Calculated properties

HfNbCN in P3m1, (11-20) surface, 6.2 Å film | PBEsol | surface energy: 3.34 J/m^2
Nb1 P1(11-20) in #187, 6.6 Å film | SevenNet-l3i5 (machine-learned potential) | surface energy: 2.11 J/m^2
theta-TaN(11-20), 5.9 Å film | PET-OMAD-S (machine-learned potential) | surface energy: 3.02 J/m^2
Si4 Ta1 Ti1(110) in #22, 8.3 Å film | PBE (remark: doubtful: it includes the strain energy of another functional's geometry) | surface energy: 2.45 J/m^2
LaNi2P2 in I4/mmm, (100) surface, 5.9 Å film | LDA (remark: doubtful: it includes the strain energy of another functional's geometry) | surface energy: 1.65 J/m^2
orthorhombic ZrRuP(001), 3.6 Å film | SevenNet-0 (machine-learned potential) | surface energy: 1.66 J/m^2
LiNbO3-type LiTaO3(11-20), 10.3 Å film | PBE (remark: doubtful: it includes the strain energy of another functional's geometry) | surface energy: 1.21 J/m^2
C1 Si3(11-20) in #156, 5.1 Å film | PBE (remark: doubtful: it includes the strain energy of another functional's geometry) | surface energy: 0.88 J/m^2
Al1 In2 N5 Sc2(100) in #12, 4.6 Å film | PBEsol | surface energy: 2.46 J/m^2
CoNiGe2 in Pmc21, (010) surface, 6.0 Å film | MACE-MPA-0 (machine-learned potential) | surface energy: 1.81 J/m^2
brookite TiO2 in Pbca, (010) surface, 13.9 Å film | PBE | surface energy: 0.82 J/m^2 [expt.: TiO2 (brookite, Pbca): mean surface energy 1 J/m² (calorimetry)]
Li1 O3 Os1(11-20) in #167, 10.2 Å film | PBEsol | surface energy: 1.43 J/m^2